compound & symmetry & system & experiment & functional & remark & result \\
\hline
Li3SbS3 & R-3 & - & - & DFT-r2SCAN & - & hole eff. mass (directional harmonic avg.) 0.826 m_0 \\
intermetallic Ta$_{7}$Cr & R$\bar{3}$m, no. 166 & - & - & DFT-r2SCAN & - & atomic volume 17.3 Å³/atom \\
Ti2TaVN2 & P4mm & - & - & MS1 & - & R at 589 nm 54.82 %; refractive index at a wavelength of 589 nm 2.807; imaginary refractive index (589 nm) 3.218; refractive index at a wavelength of 193 nm 1.628; imaginary refractive index (193 nm) 2.297 \\
Ti2As & Pnma & - & - & DFT-r2SCAN & - & formation energy per atom -0.95 eV/atom \\
In3GaAl6As6Sb4 & C2 & - & - & DFT-PBEsol & - & electron band mass 0.06 m_0 \\
Cs2LiCrH6 & P-3m1 & - & - & MACE-MPA-0 (machine-learned potential) & - & compression modulus 17 GPa \\
PbMg$_{5}$Se$_{6}$ (lead magnesium selenide) & C2/m, no. 12 & - & - & DFT-PBEsol & - & atomic volume 21.7 Å³/atom \\
C$_{6}$H$_{4}$S$_{4}$ & P$\bar{1}$, no. 2 & at 2 GPa & - & r2SCAN+D3(BJ) & - & lowest zone-center optical phonon frequency (negative if imaginary) 33.52 cm⁻¹ \\
CaS2 & Pna21 & - & - & rev-vdW-DF2 & - & compression modulus 51 GPa \\
intermetallic Pt$_{16}$ZrBi & C2/m, no. 12 & - & - & DFT-PBEsol & - & average distance from the Zr site to its 12 nearest neighbors 2.796 Å \\
HfV2SSe5 & P3m1 & - & - & TASK & - & net spin moment 0.23 μ_B/atom \\
B8 MgTe & - & - & - & MN12-L & - & electron band mass 0.33 m_0 \\
CoPS & Pca2$_{1}$, no. 29 & - & CoPS (pyrite-type derivative, tetragonal): band gap = 0.4 eV (298 K) & mBJ & - & theoretical bandgap 1.65 eV \\
CrMn2Pd & Fm-3m & - & - & PET-OMat-S (machine-learned potential) & doubtful: the cell is unstable against strain in DFT & polycrystalline longitudinal sound velocity 4.592 km s⁻¹; speed of sound (shear waves, polycrystal) 1.819 km s⁻¹; θ$_{D}$ from elastic constants 252.7 K \\
Ti2Ta5 & I4/mmm & -3.6% biaxial strain in the (100) plane & - & DFT-r2SCAN & - & atomic volume 17.5 Å³/atom \\
MnHf$_{2}$Se$_{3}$S$_{3}$ & Cm, no. 8 & - & - & rVV10 & - & net spin moment 0.33 μ_B/atom \\